formula, symmetry, case, method, result, experimental value
ordered K₀.₂₅Na₀.₇₅H, "Pm3̄m, #221", -, DFT (r2SCAN), volume 16.4 Å³/atom, -
Bi₃O₄Cl, "P4/mmm, #123", -, hybrid DFT (HSE06), calculated band gap 1.89 eV, "Bi3O4Cl (C2/c): band gap = 2.79 eV (powder, indirect)"
RbCrCl₃, "P2₁/c, #14", -, r2SCAN+U+rVV10, formation energy -1.75 eV/atom, -
NbVC₂, "I4₁/amd, #141", non-spin-polarized, DFT (r2SCAN), bulk modulus 309 GPa, -
NaScSn, "Pnma, #62", -, DFT (r2SCAN), density 3.74 g/cm³; energy above competing phases 117 meV/atom; cohesive energy 3.19 eV/atom, -
Cs₂As₃, "Fmmm, #69", -, DFT (PBE), magnetic moment 0.00 μB/atom, -
HgOs₂O₆, "Fd3̄m, #227", -, DFT (r2SCAN), volume 14.2 Å³/atom, -
YNiMnO₄, "P2₁, #4", -, r2SCAN+U+rVV10, formation energy -2.48 eV/atom, -
CuZnO(PO₄), "C2/m, #12", -, DFT (r2SCAN), volume 11.7 Å³/atom, -
La₃Sb, "Pm3̄m, #221", (221) slab, DFT (r2SCAN), work function 2.64 eV, -
ZrZnAl₂, "P4/mmm, #123", -, DFT (r2SCAN), density 5.23 g/cm³; energy above competing phases -15 meV/atom; cohesive energy 4.10 eV/atom; states at Fermi level 0.23 per eV per atom, -
RbBF4, P42/nmc, -, DFT (r2SCAN), density 3.03 g/cm³; energy above competing phases 11 meV/atom; cohesive energy 4.99 eV/atom, -